Calculated properties

With r²SCAN (VASP, on a learned potential's structure, coarse mesh, grain ang: 14, relaxed ang: 10), we obtain for Mo Σ13(510) GB + S_Mo (open site) a segregation energy per defect of -0.94 eV.

Calculations on Cu Σ7(123) GB + O_i (site 2) with r²SCAN yield a segregation energy per defect of -0.91 eV, a boundary energy of 0.35 J/m² and an excess volume of 0.573 Å.

With HSE06 (our DFT code, on a learned potential's structure, coarse mesh), we obtain for a Σ5(210) boundary in copper modeled in a 2-fold cell with an interstitial carbon impurity at site 1 a segregation energy per defect of -0.85 eV and a boundary energy of 0.38 J/m².

With r²SCAN (VASP, on a learned potential's structure, cutoff ev: 450, mesh ang: 32, semicore: True), we obtain for the Ru(10-11) GB with O_Ru at the compressed site a segregation energy per defect of -1.44 eV and a boundary energy of -1.15 J/m².

With r²SCAN (VASP, on a learned potential's structure, cutoff ev: 450, mesh ang: 32, semicore: True), we obtain for the Ru (10-11) GB with interstitial C (site 3, 2× supercell) a segregation energy per defect of -0.35 eV and a boundary energy of 0.38 J/m².